CsHF (space group C2/m) (+1.5% uniaxial strain along [100]) was studied in PET-OMAD-S (machine-learned potential), where its E(ε) − E(0) equals 0.567 meV per atom and its uniaxial stress σ (positive in tension) equals 0.514 GPa.
Heusler Co₂MnGa (biaxially strained by +2% in the (111) plane) was studied in PET-OMat-S (machine-learned potential), where its E(ε) − E(0) equals 11.38 meV per atom and its average in-plane stress (σ_xx + σ_yy)/2 (tensile > 0) equals 7.494 GPa.
stannite-type Cu₂CdSiTe₄ (biaxially strained by +1.5% in the (001) plane) was studied in PBEsol, where its E(ε) − E(0) equals 2.380 meV per atom and its average in-plane stress (σ_xx + σ_yy)/2 (tensile > 0) equals 0.919 GPa.
Within PET-OMAD-S (machine-learned potential), β-W-type Nb₃In (+1% biaxial strain in (110), no Poisson relaxation) is found to have an E(ε) − E(0) of 3.397 meV per atom and an average in-plane stress (σ_xx + σ_yy)/2 (tensile > 0) of 2.899 GPa.
Within PET-OMAD-S (machine-learned potential), Pb₆S₅ (space group C2/m) (biaxially strained by +2% in the (001) plane) is found to have an E(ε) − E(0) of 2.919 meV per atom and an average in-plane stress (σ_xx + σ_yy)/2 (tensile > 0) of 0.909 GPa.
Within MACE-MPA-0 (machine-learned potential), BaSrTa₂O₆ (space group P4/mmm) (sheared by +3.6% between the [001] and [110] axes) is found to have an E(ε) − E(0) of 2.877 meV per atom and a shear stress σ_s of 1.872 GPa.
ordered Mg₀.₇₅Zn₀.₂₅O (space group P6̄m2) (biaxially strained by +0.75% in the (0001) plane) was studied in r2SCAN, where its E(ε) − E(0) equals 0.926 meV per atom and its average in-plane stress (σ_xx + σ_yy)/2 (tensile > 0) equals 1.931 GPa.
As₂SSe₂ (space group R3̄m) (biaxially strained by +3% in the (0001) plane) was studied in r²SCAN+D3(BJ), where its E(ε) − E(0) equals 16.38 meV per atom and its average in-plane stress (σ_xx + σ_yy)/2 (tensile > 0) equals 3.809 GPa.